First-principles data

Formula & Symmetry & Functional & Remark & Mixing energy relative to CaZn2GaAl and LiZn2GaAl in the I-4m2 structure [meV/atom] \\
\hline
orthorhombic Al2Ga2Zn4CaLi & C222, orthorhombic & DFT-LDA & doubtful: the cell and its end members may not have kept one structure & 7.091 \\